Computed values

Within r2SCAN, the substitutional In-Pd pair (both on Ag sites) in cubic Ag in Fm-3m (108-site supercell, 2.79 Å apart, on lattice sites 2.90 Å apart, sharing 4 host neighbours) is found to have a closest Pd-Ag contact of 2.89 Å and an offset Δr(Pd) from the lattice site of 0.03 Å.